KNaS2 [P63/mmc]
functional: HSE06 under pressure (with r²SCAN+rVV10's cells and pressures)
volume deformation potential aV of the HSE06 gap: -0.56 eV
derivative of the minimum direct HSE06 bandgap with respect to ln V: -0.56 eV

NaLi2Sb [Fm-3m]
functional: r²SCAN+rVV10
calculated band gap: 1.18 eV